Computed values

## Y3Rh5Ga2 (R-3m)
r²SCAN results
mean surface energy of the equilibrium shape: 1.65 J/m²
share of the equilibrium shape on its main form of face: 22 %
flatness of the equilibrium shape: 1
elongation of the equilibrium shape: 1.02
sphericity of the equilibrium shape: 0.97
formation energy of a 5 nm particle: -0.674 eV per atom

## BaLa3Te4 (R-3m)
r²SCAN+rVV10 results
mean surface energy of the equilibrium shape: 0.53 J/m²
share of the equilibrium shape on its main form of face: 100 %
flatness of the equilibrium shape: 1
elongation of the equilibrium shape: 1.01
sphericity of the equilibrium shape: 0.81
formation energy of a 5 nm particle: -1.721 eV per atom